Crystal	Symmetry	Case	Method	Remark	Result
Nb3Se2Te4	P3m1, no. 156	at 1 GPa	HISS	-	mean density of states in a window of roughly ±0.2 eV centred on E_F 0.794 states/eV per atom
Ta3V2CN4	P-6m2	-	GGA-PBEsol	-	mean density of states in a window of roughly ±0.2 eV centred on E_F 0.409 states/eV per atom; isotropic shear modulus μ (Hill approximation) 229.0 GPa; Hill Young's modulus E_H 561.2 GPa; C11 626.5 GPa; C12 200.9 GPa; C13 146.3 GPa
TiV4C4	I4/m, no. 87	-	HSEsol+SOC	-	mean density of states in a window of roughly ±0.2 eV centred on E_F 0.393 states/eV per atom
CuAuAl4	I422, no. 97	on the lattice of Mg4AuCu	SOGGA11	doubtful	mean density of states in a window of roughly ±0.2 eV centred on E_F 0.429 states/eV per atom
CdBaGe	P63/mmc, no. 194	on the lattice of BaAuGe	GGA-PBEsol	-	mean density of states in a window of roughly ±0.2 eV centred on E_F 0.334 states/eV per atom; Drude plasma energy ħω_p averaged over directions 2.486 eV; in-plane Drude plasma frequency 2.867 eV; Drude plasma frequency for light polarized along c 1.449 eV; direction-averaged resistivity scaling figure of merit (ρ_0λ) 40.36 10⁻¹⁶ Ω m²; basal-plane resistivity scaling figure of merit (ρ_0λ) 31.93 10⁻¹⁶ Ω m²
Co2NiSiGe	P-6m2, no. 187	at 6 GPa	LDA	-	mean density of states in a window of roughly ±0.2 eV centred on E_F 0.822 states/eV per atom
Al2Fe7	P-3m1, no. 164	at 6 GPa	GGA-PBEsol	-	mean density of states in a window of roughly ±0.2 eV centred on E_F 0.926 states/eV per atom; spin polarization P close to the Fermi level -9.69 %; largest single-site spin moment (m_max) 2.233 Bohr magnetons
HfCoP	P-62m	on the lattice of NbCoP	SOGGA	-	mean density of states in a window of roughly ±0.2 eV centred on E_F 0.567 states/eV per atom
barium disilicide	P6/mmm, no. 191	-2% biaxial strain in the (11-20) plane	LDA	-	mean density of states in a window of roughly ±0.2 eV centred on E_F 0.583 states/eV per atom; Fermi velocity averaged over the Fermi surface 5.455 10⁵ m/s
nickel trialuminide	Pmmm, no. 47	-	HSEsol	-	mean density of states in a window of roughly ±0.2 eV centred on E_F 0.306 states/eV per atom
Al3Pt2	I4/mmm, no. 139	-	rev-vdW-DF2	-	mean density of states in a window of roughly ±0.2 eV centred on E_F 0.247 states/eV per atom
BaAsF	Cmcm, no. 63	+2% biaxial strain in the (001) plane	HSE	doubtful	mean density of states in a window of roughly ±0.2 eV centred on E_F 0.164 states/eV per atom
InCu2W	P4/mmm, no. 123	-	OFR2	-	mean density of states in a window of roughly ±0.2 eV centred on E_F 0.333 states/eV per atom; Fermi velocity averaged over the Fermi surface 6.109 10⁵ m/s
Hf2TiCN2	I4mm, no. 107	-	r2SCAN+SOC	-	mean density of states in a window of roughly ±0.2 eV centred on E_F 0.313 states/eV per atom
ZnRu4La2Ge3	P-4m2, no. 115	-	PBEsol+SOC	-	mean density of states in a window of roughly ±0.2 eV centred on E_F 0.485 states/eV per atom
ZnMgTi2Lu4N2	I4/mmm, no. 139	-	GGA-PBEsol	-	mean density of states in a window of roughly ±0.2 eV centred on E_F 0.847 states/eV per atom; isotropic shear modulus μ (Hill approximation) 72.74 GPa; Hill Young's modulus E_H 178.4 GPa; C11 178.6 GPa; C12 56.01 GPa; C13 75.92 GPa
AuSe2	P63/mmc, no. 194	-	r²SCAN	-	mean density of states in a window of roughly ±0.2 eV centred on E_F 0.548 states/eV per atom; Drude plasma energy ħω_p averaged over directions 4.362 eV; in-plane Drude plasma frequency 3.755 eV; Drude plasma frequency for light polarized along c 5.375 eV; direction-averaged resistivity scaling figure of merit (ρ_0λ) 15.54 10⁻¹⁶ Ω m²; basal-plane resistivity scaling figure of merit (ρ_0λ) 20.50 10⁻¹⁶ Ω m²
ZnAu2Hf	P4/mmm, no. 123	-	HSE	-	mean density of states in a window of roughly ±0.2 eV centred on E_F 0.492 states/eV per atom; Fermi velocity averaged over the Fermi surface 6.877 10⁵ m/s
BiAgCd	P63mc, no. 186	on the lattice of SrAgBi	vdW-DF-cx+U	-	mean density of states in a window of roughly ±0.2 eV centred on E_F 0.329 states/eV per atom
Zr2NS	P63/mmc, no. 194	on the lattice of Zr2CS	HSE	-	mean density of states in a window of roughly ±0.2 eV centred on E_F 0.355 states/eV per atom
HfCo2Si2	I4/mmm, no. 139	-	TM	-	mean density of states in a window of roughly ±0.2 eV centred on E_F 0.447 states/eV per atom
Nb2C	P-3m1	+2.4% biaxial strain in the (10-10) plane, other dimensions held	MS-B86bl	-	mean density of states in a window of roughly ±0.2 eV centred on E_F 0.389 states/eV per atom; Fermi velocity averaged over the Fermi surface 3.014 10⁵ m/s; strain energy per atom 25.10 meV atom⁻¹; average in-plane stress (tensile positive) 11.50 GPa
ZrTa2W3	P2/m	on the lattice of TiTa2W3	AM05	-	mean density of states in a window of roughly ±0.2 eV centred on E_F 0.964 states/eV per atom
Ag2RhTi	I4/mmm, no. 139	-	GGA-PBEsol	-	mean density of states in a window of roughly ±0.2 eV centred on E_F 0.418 states/eV per atom; Fermi velocity averaged over the Fermi surface 4.033 10⁵ m/s